Calculated properties

r²SCAN molecular dynamics run on chlorinated monoclinic HfO₂(-111) with 2.3 terminal and 6.9 bridging Cl per nm², recoil ejection of HfCl3 from the surface, kick along the outward normal to the group HfCl3 as a whole with ligands that it shared with its neighbours, which has 4 Hf-O and 5 Cl-Hf bonds to the surface and whose Hf lies 2.16 Å below the highest atom, 1.31 nm² cell at 0 K (remark: not checked against measurements; may be off, as the trajectory didn't conserve energy well; the threshold for a recoil of one of its atoms alone could be quite different) finished: min. recoil energy required for ejection = 16.8 eV, Eth(recoil)/E_removal(frozen atoms) = 1.09